At the HSE06 level, chalcopyrite CdSiAs2 (temperature: 300) shows a lattice thermal conductivity along the c axis at 300 K (BTE, HSE06) of 7.84 W/m-K.
According to HSE06, Cu2GeTe2S (Cmc21) (temperature: 300) has a lattice thermal conductivity along the c axis at 300 K (BTE, HSE06) of 4.46 W/m-K.
According to HSE06, Cd5Se4S (Imm2) (temperature: 300) has a lattice thermal conductivity along the c axis at 300 K (BTE, HSE06) of 8.98 W/m-K.
According to HSE06, the hafnium tin oxide Hf3SnO8 (P2) (temperature: 300) has a lattice thermal conductivity along the c axis at 300 K (BTE, HSE06) of 13.61 W/m-K.